At the hybrid DFT (HSE06) level, Fe₄Co₄Pt (Imm2) (remark: doubtful: it includes the strain energy of another functional's geometry) shows an alloy formation enthalpy from the I4/mmm parent compounds Co₈Pt and Fe₈Pt of 12.67 meV atom⁻¹.